First-principles data

| formula | symmetry | case | method | remark | result | expt. |
|---|---|---|---|---|---|---|
| NiInO$_3$ | R3c | - | DFT-HSE06 | - | calculated band-gap energy 0.00 eV | - |
| V$_3$B$_3$C | Cmcm | - | PET-OMat-S (machine-learned potential) | - | lowest ω$_{opt}$(Γ) (< 0 if imaginary) 137.5 cm-1 | - |
| Pd$_5$Ti$_3$ | P4/mmm | Cd$_{Ti}$ center (next to 9 Pd and 5 Ti), 8.33% Cd substitution | DFT-r2SCAN | - | unit-cell parameter a 3.267 angstrom; lattice parameter c 11.56 angstrom; average bond length at the dopant site (14 nearest neighbors) 2.974 angstrom; relative change in volume per atom 0.497 % | - |
| Mo$_9$W | P4/mmm | (110) surface plane, 8.9 Å thin film | r2SCAN+SOC | doubtful | density of states N(E) averaged over approximately E$_F$ ± 0.2 eV 0.854 states/eV per atom | - |
| Li$_3$Y$_2$La | P4/mmm | - | rSCAN | - | density of states N(E) averaged over approximately E$_F$ ± 0.4 eV 1.204 states/eV per atom | - |
| Sn$_3$Ir$_2$ | C2/c | - | r2SCAN+rVV10 | - | density of states N(E) averaged over approximately E$_F$ ± 0.2 eV 0.341 states/eV per atom | - |
| zinc-blende AlAs | F$\bar{4}$3m | (110) surface plane, 8.0 Å thin film | DFT-r2SCAN | - | E$_{vac}$ − E$_{VBM}$ 5.66 eV | AlAs (F-43m): ionisation energy 6 eV |
| PtSSe | P$\bar{3}$m1 | In$_{Pt}$ center, sublattice concentration 1/8 | rSCAN | - | density of states N(E) averaged over approximately E$_F$ ± 0.4 eV 0.208 states/eV per atom | - |
| In$_2$Ag$_6$Au$_3$ | C2/m | - | HSE12s | - | calculated band-gap energy 0.00 eV | - |
| Mn$_5$VNb$_4$ | P4/mmm | - | vdW-DF2 | - | density of states N(E) averaged over approximately E$_F$ ± 0.2 eV 0.364 states/eV per atom | - |
| SnCa$_4$GeTe$_6$ | C2/m | - | PBE0 | - | compression modulus 42 GPa | - |
| In6GaBi2 | C2/m | - | DFT-r2SCAN | - | atomic volume 27.5 Å³/atom | - |
| Al$_2$Pt$_4$LaMg | R$\bar{3}$m | La$_{Mg}^{×}$ center, supercell size: 32 atoms | DFT (LDA) | - | density of states N(E) averaged over approximately E$_F$ ± 0.4 eV 0.416 states/eV per atom | - |
| HfNi2Si2 | I4/mmm | Li substituting for Ni, 1 in 10 | DFT-r2SCAN | - | substitution energy 0.92 eV | - |
| BiAg$_4$Sb | F$\bar{4}$3m | Bi$_{Sb}^{×}$ center, 48-atom supercell, elemental reference states | AM05 | doubtful: it includes the strain energy of another functional's geometry | formation energy E$_f$ -0.25 eV | - |
| Zn$_2$Pt$_2$Ti | C2/m | (001) surface plane, 8.8 Å thin film | DFT-r2SCAN | - | electron work function 4.69 eV | - |
| RhCs$_2$F$_6$ | P$\bar{3}$m1 | - | OFR2 | doubtful: it includes the strain energy of another functional's geometry | formation energy from the elements -2.27 eV atom⁻¹ | - |
| Ga$_3$Rh$_4$Sc | R$\bar{3}$m | (10$\bar{1}$0) surface plane, 3.7 Å thin film | DFT-HSE06 | - | electron work function 4.30 eV | - |
| PtRuP | - | (110) slab, t ≈ 8 Å, outermost Pt atoms replaced with Ir | DFT-PBEsol | - | calculated band-gap energy 0.00 eV | - |
| AlRu$_2$Nb | Fm$\bar{3}$m | Li$_{Al}$ center, sublattice concentration 1/8 | DFT-r2SCAN | - | unit-cell parameter a 6.146 angstrom; average bond length at the dopant site (8 nearest neighbors) 2.674 angstrom; relative change in volume per atom -0.413 % | - |
| SiC | P3m1 | Br$_{C}$ center (site 5 of 5), sublattice concentration 1/20 | AM05 | doubtful: it includes the strain energy of another functional's geometry | substitution energy 4.88 eV | - |
| CuAl$_2$ | P2$_1$/m | (010) surface plane, 7.0 Å thin film | r2SCAN+D4 | - | γ$_{surf}$ 1.28 J/m^2 | - |
| tetragonal WCaO$_4$ | - | (101) surface plane, 14.2 Å thin film | HISS | - | E$_{vac}$ − E$_{VBM}$ 7.96 eV | - |
| L12 Pd$_3$V | - | (111) surface plane, 8.9 Å thin film | BEEF-vdW | doubtful: it includes the strain energy of another functional's geometry | γ$_{surf}$ 1.52 J/m^2 | - |
| NpLi$_3$O$_4$ | Fmmm | - | DFT-r2SCAN | - | maximum spin magnetic moment on a single atom 1.735 Bohr magnetons | - |
| La$_5$Si$_3$O | Fmmm | S$_{O}$ center, sublattice concentration 1/4 | r2SCAN+D3(BJ)-ATM | doubtful: the cells may differ in a second way, such as a distortion that only some of them made, so their differences needn't come from the stated change | density of states N(E) averaged over approximately E$_F$ ± 0.4 eV 0.745 states/eV per atom | - |
| La$_2$UO$_6$ | P$\bar{3}$m1 | (11$\bar{2}$0) surface plane, 7.8 Å thin film | DFT-HSE06 | - | electron affinity χ 2.13 eV | - |
| stannite-type SnZnCu$_2$Se$_4$ | - | Pd$_{Sn}$ center, sublattice concentration 1/4 | DFT-HSE06 | doubtful: it includes the strain energy of another functional's geometry | substitution energy 2.27 eV | - |
| Mn$_2$YGeSi | - | (100) slab, t ≈ 8 Å, outermost Mn atoms replaced with Cr | HSE03 | - | calculated band-gap energy 0.00 eV | - |
| Zn$_3$Hf$_5$ | P4/mmm | (110) surface plane, 6.8 Å thin film | MACE-MPA-0 (machine-learned potential) | - | γ$_{surf}$ 1.69 J/m^2 | - |
| Sr$_3$BaS$_2$H$_4$ | Cm | - | r2SCAN-L | - | atomic volume 22.0 Å³/atom | - |
| NiPt$_2$Y$_3$ | P2$_1$/m | V$_{Y}^{×}$ center (next to 2 Ni and 5 Pt), 24-atom supercell, elemental reference states | DFT-r2SCAN | - | formation energy E$_f$ 3.77 eV | - |